Simulation summary

When a B–Zn defect pair (B_Si–Zn_Si) in silicon (charge 0, spin 1/2, about Cs symmetry, nucleus: Si with 3 Si at 2.33 to 2.36 Å and 1 Zn at 2.34 Å, 4.02 Å from the atom with the most spin) is calculated with HSE06 (remark: the ground state is unsure; probably depends on the cell's size; rough, as it's sensitive to the k-mesh; the isotropic part lacks core polarization), the ²⁹Si principal hyperfine coupling constant (smallest in magnitude) is 13.0 MHz, the median-magnitude eigenvalue of A(²⁹Si) is 16.2 MHz and the ²⁹Si A-tensor eigenvalue of greatest magnitude is 19.1 MHz.